First-principles data

* m-zirconia, substitutional nitrogen on the oxygen site neighboring substitutional nitrogen on the oxygen site, charge +2, spin 1, on the O site with 3 Zr at a mean 2.09 Å and the O site with 3 Zr at a mean 2.09 Å, about C1 symmetry, nucleus: Zr with 6 O at 2.03 to 2.31 Å and 1 N at 2.35 Å, 3.13 Å from the atom with the most spin: HSE06 (remark: the ground state is unsure; the isotropic part is numerically unsure by about 3 MHz; the isotropic part lacks core polarization) isotropic ⁹¹Zr hyperfine coupling a -22.2 MHz
* HZO (HfZrO4) (#7), substitutional lanthanum on the hafnium site neighboring substitutional yttrium on the zirconium site, polar orthorhombic phase, Hf and Zr in alternate (001) planes, charge -1, spin 1/2, about C1 symmetry, nucleus: Zr with 7 O at 2.04 to 2.22 Å, 3.19 Å from the atom with the most spin: PBEsol on HSE06 geometries (remark: this charge is never the stable one; the defect's images may have set the spin's place; the isotropic part is numerically unsure by about 3 MHz; the isotropic part lacks core polarization) isotropic ⁹¹Zr hyperfine coupling a 4.62 MHz